Simulation summary

With r²SCAN, we obtain for orthorhombic Er$_7$Ru$_2$Po$_2$ (#44) (element: F) (remark: 4f levels left out) a calculated E$_g$ (F-filled) of 0.00 eV.
With r²SCAN, we obtain for orthorhombic Er$_7$Au$_2$Po$_2$ (#44) (element: F) (remark: 4f levels left out) a calculated E$_g$ (F-filled) of 0.00 eV.